With r2SCAN, we obtain for a neutral Ir vacancy in Ti3Ir [Immm] (36-atom cell, Ti-rich) a formation energy of 1.37 eV.

With PET-OMAD-S (machine-learned potential), we obtain for Sc3IrRh2Sn3 [P-62m] a bulk modulus B0 of 126 GPa.

With PBEsol, we obtain for a neutral iridium-site vacancy (V_Ir) in SrIrGe3 [#107] (25-atom cell, from the pure elements) a formation energy of 2.11 eV.

Calculations on the (11-20) surface plane of Ge4C [#166] (3.7 Å film) with PBEsol yield a surface energy σ of 0.61 J/m^2.

With MACE-MPA-0 (machine-learned potential), we obtain for Co3Cu5 [#166] an E_f of 0.11 eV per atom.

Calculations on Ta4NbMo2 [#65] with HSE06 yield a calculated E_gap of 0.00 eV.

With rVV10, we obtain for YTa7Se4 [Amm2] (middle pair) (remark: doubtful) a binding energy Eb of the defect pair (negative for attraction) of 0.108 eV.

With LDA, we obtain for the (101) surface plane of Ba9In4 [#87] (16.2 Å film) (remark: doubtful: it includes the strain energy of another functional's geometry) a surface energy σ of 0.64 J/m^2.

With LC-ωPBE, we obtain for a neutral tin-site vacancy (V_Sn) in Mg3ZnSn2O8 [#44] (28-atom cell) a net μ_spin per cell of 4 μB and a maximum site-projected spin moment of 0.718 μB.

Calculations on Ge4Si [#12] with GFN1-xTB (tight binding) yield a V/N of 23.8 Å^3/atom.

Calculations on Ge substituting for Mg in AlB2-type MgB2 [P6/mmm] (1 in 8) with PBEsol yield a density of states within about 0.4 eV of the Fermi energy of 0.223 states/eV per atom.

With HISS, we obtain for a slab cut parallel to the (11-20) plane of BaMoF6 (about 11 Å thick (on the ordered crystal's own axes), with Cl for the outermost F) an electron affinity (EA) of 6.57 eV.

With optB88-vdW, we obtain for Sc8C3Se4O [#166] a density of states within about 0.4 eV of the Fermi energy of 0.299 states/eV per atom.

With HSE06, we obtain for a neutral interstitial fluorine atom (F_i) in Lu6RuO12 [#148] (38-atom cell) a density of states within about 0.4 eV of the Fermi energy of 0.033 states/eV per atom, a near-EF spin polarization of 60.77 %, a net μ_spin per cell of 5 μB and a maximum site-projected spin moment of 1.916 μB.

With HISS, we obtain for Hf8C4N [#166] a V/N of 14.9 Å^3/atom.

Calculations on Ca2TiSiSe2O12 [#5] with HSE06 yield a calculated E_gap of 4.29 eV.